Simulation summary

| Compound | Symmetry | System | Method | Remark | Result |
|---|---|---|---|---|---|
| YScNi₂Zn(100) slab | Imm2, No. 44 | slab thickness = 10.3 Å | SOGGA | - | density of states within about 0.2 eV of the Fermi level 0.701 states/eV per atom |
| SrZn₂Sb₂O₈ | P-3, No. 147 | - | DFT-r2SCAN | - | electron effective mass 0.40 electron masses |
| V₂RhC(11-20) slab | R3m, No. 160 | slab thickness = 8.5 Å | DFT-PBEsol | - | density of states within about 0.2 eV of the Fermi level 0.904 states/eV per atom |
| VInF₃ | Pm-3m, No. 221 | substitutional molybdenum on the vanadium site, 1 of 6 replaced | DFT-r2SCAN | doubtful: the k-mesh, or the interpolation on it, may be too coarse | mean distance from the doped site to its 6 nearest neighbours 2.105 Å |
| Ni5Al | Cmmm | - | DFT-r2SCAN | - | density of states within about 0.4 eV of the Fermi level 0.855 states/eV per atom; spin polarisation near the Fermi level -52.91 %; largest spin moment on one atom 0.496 μB |
| Pd₃AgS₄ | P4₂/m, No. 84 | substitutional nitrogen on the sulfur site, 1 of 16 replaced | DFT-r2SCAN | doubtful | substitution energy 3.3 eV |
| YScGa | Pnma, No. 62 | - | PET-MAD-S 1.6 (machine-learned potential) | - | bulk modulus 68 GPa |
| Sr₂Ca₄La(11-20) slab | P3m1, No. 156 | slab thickness = 9.7 Å | r2SCAN+SOC | doubtful: it includes the strain energy of another functional's geometry | surface energy 0.5 J/m² |
| BaAuSbSe3 | P21/m | (010) surface, 4.1 Å film | DFT-HSE06 | - | ionization energy 5.2 eV |
| BaCaAl4O8 | Pm | - | SevenNet-0+D3(BJ) (machine-learned potential) | - | bulk modulus 133 GPa |
| Ti5NbCN5 | P3m1 | neutral C-on-N antisite (site 1 of 5), 48-atom cell | DFT (LDA) | doubtful: the k-mesh, or the interpolation on it, may be too coarse | density of states within about 0.4 eV of the Fermi level 0.373 states/eV per atom |
| KHgSe(001) slab | C2/m, No. 12 | slab thickness = 7.2 Å | WC | doubtful: it includes the strain energy of another functional's geometry | surface energy 0.1 J/m² |
| Ca₂BiAs(110) slab | P4/mmm, No. 123 | slab thickness = 12.5 Å | WC | - | density of states within about 0.2 eV of the Fermi level 0.520 states/eV per atom |
| HfTiZn₂ | P4/mmm, No. 123 | neutral titanium antisite on the zinc site, 32-site supercell | DFT-r2SCAN | - | mean outward shift of the defect site's first shell of neighbours -0.007 Å; largest shift of a host atom 0.077 Å |
| Nb₂Fe₃Co | R-3m, No. 166 | substitutional palladium on the cobalt site, 1 of 4 replaced | OFR2 | - | density of states within about 0.4 eV of the Fermi level 1.326 states/eV per atom; spin polarisation near the Fermi level -1.70 %; net spin moment of the cell 20.02 μB; largest spin moment on one atom 1.845 μB |
| Ta6Co7 | R-3m | - | DFT-HSE06 | - | density of states within about 0.4 eV of the Fermi level 0.645 states/eV per atom |
| gamma2-Mn₅Al₈ | - | substitutional titanium on the aluminum site (next to 8 Al and 3 Mn), 1 of 16 replaced | DFT-r2SCAN | doubtful: the cells may be in different spin or electronic states, so their differences needn't come from the stated change | density of states within about 0.4 eV of the Fermi level 0.548 states/eV per atom; spin polarisation near the Fermi level -25.06 %; net spin moment of the cell 20.39 μB; largest spin moment on one atom 3.524 μB |
| In3Ga2P5 | I-4m2 | - | PET-OMAD-S (machine-learned potential) | - | elastic constant C44 45.08 GPa; Poisson's ratio (Hill average) 0.287; Vickers hardness (empirical estimate) 5.217 GPa; longitudinal speed of sound in a polycrystal 5.034 km/s; transverse speed of sound in a polycrystal 2.750 km/s; elastic Debye temperature 320.1 K |
| Pt4S4Se3Te | Pm | - | r2SCAN+D3(BJ) | - | density of states within about 0.4 eV of the Fermi level 0.167 states/eV per atom |
| La₄HfAs₅(110) slab | I4, No. 79 | slab thickness = 13.3 Å | DFT-PBEsol | - | density of states within about 0.2 eV of the Fermi level 0.270 states/eV per atom |
| YbCr₂Si₂(100) slab | I4/mmm, No. 139 | slab thickness = 5.6 Å | PBEsol+SOC | doubtful | work function 4.0 eV |
| β-Y₂Si₂O₇ | C2/m, No. 12 | substitutional ruthenium on the silicon site, 1 of 6 replaced | DFT-HSE06 | - | lattice constant a 6.821 Å; lattice constant b 9.058 Å; lattice constant c 4.826 Å; mean distance from the doped site to its 4 nearest neighbours 1.867 Å; change in volume per atom 2.059 % |
| Cu₂MoSe₄ | I-42m, No. 121 | nanosheet, 1 layer thick | rVV10 | - | cleavage energy 0.4 J/m² |
| LaPd₂Ga(11-20) slab | R-3m, No. 166 | slab thickness = 4.4 Å | TM | doubtful: it includes the strain energy of another functional's geometry | surface energy 1.4 J/m² |